TASK run on an N vacancy near the interface of Si3N4 on the polar faces of GaN, 0.8 Å into the GaN from interface 2, the N face, (000-1), of GaN against Si3N4, at a site bonded to 3 Ga + 1 Si (remark: one site in one model; a metastable level in HSE06; not converged with the cell's size; the same calculation in HSE06 missed its lab check) finished: E(0/-1) − E_V, with E_V of GaN = 1.80 eV